Calculated properties

Task: estimate the r²SCAN result for orthorhombic CdZn₃Se₃Te [Imm2].
Answer: conduction-band effective mass 0.11 m₀

Task: estimate the revM06 result for tetragonal cesium potassium mercury telluride (CsKHgTe) [P4₂22].
Answer: calculated E_gap 3.61 eV

Task: estimate the PET-OMAD-S (machine-learned potential) result for the (0 1 0) surface of monoclinic zirconium tantalum germanide (Zr₂Ta₃Ge₄) [P2₁/c] (film thickness 13.9 Å).
Answer: surface energy γ 2.22 J m⁻²

Q: What does HSEsol give for rhombohedral Sc₄Pt₃Ag intermetallic [R-3m]?
A: The density of states within about 0.4 eV of the Fermi energy is 0.481 states/eV per atom.

Q: What does r²SCAN give for the (0 0 1) surface of tetragonal niobium selenide (Nb₅Se₄) [I4/m] (film thickness 3.4 Å)?
A: The density of states within about 0.2 eV of the Fermi energy is 0.637 states/eV per atom.

Q: What does HSE give for BaW2O6 [C2/m]?
A: The calculated largest gap near E_F is 2.503 eV and the calculated highest occupied to lowest unoccupied eigenvalue gap is 2.503 eV.

Q: What does MACE-MPA-0 (machine-learned potential) give for hexagonal ScNiSn intermetallic [P-62m]?
A: The formation enthalpy is -0.65 eV/atom.

Task: estimate the HSE result for Zn4SiGeSe8 [I-4].
Answer: mixing energy relative to Zn₂SiSe₄ and Zn₂GeSe₄ in the I-42d structure 1.023 meV per atom

Q: What does HSE give for PtB [P-3m1]?
A: The calculated E_gap is 0.00 eV.

Q: What does GGA-PBEsol give for tetragonal MgZr₅Zn₄ intermetallic [P4/mmm]?
A: The bulk modulus is 104 GPa.

Task: estimate the GGA-PBEsol result for the (0 0 1) surface of orthorhombic IrAl₂ intermetallic [Cmcm] (film thickness 7.1 Å).
Answer: calculated E_gap 0.00 eV

Task: estimate the GGA-PBEsol result for the (0 0 1) surface of orthorhombic Hf₂Au₈Zn intermetallic [Immm] (film thickness 19.0 Å).
Answer: WF 4.27 eV

Task: estimate the r²SCAN result for Ba2AuO2I [R-3m].
Answer: calculated largest gap near E_F 2.511 eV and calculated highest occupied to lowest unoccupied eigenvalue gap 2.511 eV

Task: estimate the PBEsol+DMFT result for aluminum incorporated on the indium sublattice (next to 3 Co, 3 Cu and 3 In) in hexagonal CoCuIn₂ intermetallic [P6/mmm] (1 out of 18).
Answer: maximum PM-phase persistent d-shell moment 0.810 μ_B and largest equal-time local magnetic moment of any d shell 1.560 μ_B

Task: estimate the SOGGA result for monoclinic Co₂Pt₅Ni₃ intermetallic [C2/m] (remark: doubtful: it includes the strain energy of another functional's geometry).
Answer: formation enthalpy -0.09 eV/atom

Q: What does r²SCAN give for cubic V₆TeSe [Pm-3]?
A: The density ρ is 7.689 g/cm³, the mean NN distance is 2.436 angstrom, the unit-cell parameter a is 4.800 angstrom, the mean Te–neighbor distance (12 nearest neighbors) is 2.694 angstrom and the mean Se–neighbor distance (12 nearest neighbors) is 2.673 angstrom.

Task: estimate the GGA-PBEsol result for tetragonal Ag₄Cu intermetallic [I4/m].
Answer: density of states within about 0.2 eV of the Fermi energy 0.273 states/eV per atom

Q: What does GGA-PBEsol give for tetragonal USbAs [P4/nmm]?
A: The density of states within about 0.4 eV of the Fermi energy is 2.044 states/eV per atom, the spin polarisation in the vicinity of the Fermi level is 69.47 % and the largest on-site spin moment is 1.423 μ_B.

Task: estimate the PET-OMat-S+D3(BJ) (machine-learned potential) result for a neutral indium vacancy (site 3 of 3) in monoclinic indium gallium aluminum phosphide (In₄GaAl₃P₈) [Cm] (32-site supercell, all Δμ = 0 relative to the elemental phases).
Answer: E_form 2.71 eV

Task: estimate the BEEF-vdW result for a neutral germanium vacancy (site 2 of 11) in monoclinic Sn₂Ge₁₁Si₃ [Pm] (supercell size: 32 atoms) (remark: doubtful: a label or description may not fit the structure that was computed).
Answer: calculated highest occupied to lowest unoccupied eigenvalue gap 0.000 eV

Task: estimate the r²SCAN+D4 result for the monoclinic Bi₂O₂Se (1 0 0) surface [C2/c] (film thickness 16.5 Å).
Answer: surface energy γ 0.33 J m⁻²

Task: estimate the HSE result for tetragonal Ta₃NbRu₄ intermetallic [P4/mmm].
Answer: formation enthalpy -0.46 eV/atom

Task: estimate the r²SCAN result for the neutral sodium self-interstitial in cubic NaSr₄B₃N₆ [Im-3m] (28-site supercell, all Δμ = 0 relative to the elemental phases).
Answer: E_form 3.86 eV

Task: estimate the optB88-vdW result for trigonal scandium platinum zinc silicide (Sc₃PtZn₃Si₂) [P31m].
Answer: density of states within about 0.4 eV of the Fermi energy 0.417 states/eV per atom